* monoclinic Ag3P2S8Yb [C2/c]: r2SCAN closest P–S contact distance 2.03 Å, closest Ag–S contact distance 2.54 Å, closest Yb–S contact distance 2.78 Å
* Mg4ZrRh5 [P4/mmm]: r2SCAN closest Mg–Rh contact distance 2.66 Å, closest Zr–Rh contact distance 2.74 Å
* Na3Sr2TaS6 [C2/m]: r2SCAN closest Ta–S contact distance 2.47 Å, closest Na–S contact distance 2.82 Å, closest Sr–S contact distance 2.92 Å
* monoclinic Ba2CuF14Ti2 [C2/c]: r2SCAN+U closest Ti–F contact distance 1.81 Å, closest Cu–F contact distance 1.83 Å, closest Ba–F contact distance 2.60 Å
* tetragonal Ag2InLa2 [P4/mbm]: r2SCAN nearest-neighbour Ag–Ag distance 2.82 Å, closest La–Ag contact distance 3.08 Å, closest Ag–In contact distance 3.23 Å
* rhombohedral Cr3SiW2 [R-3m]: r2SCAN nearest-neighbour Cr–Cr distance 2.36 Å, closest Cr–Si contact distance 2.42 Å, closest W–Si contact distance 2.77 Å
* rhombohedral B6DyNi12 [R-3m]: r2SCAN closest Ni–B contact distance 2.02 Å, closest Dy–Ni contact distance 3.03 Å
* rhombohedral B2CaGeO6 [R-3]: r2SCAN closest B–O contact distance 1.38 Å, closest Ge–O contact distance 1.89 Å, closest Ca–O contact distance 2.37 Å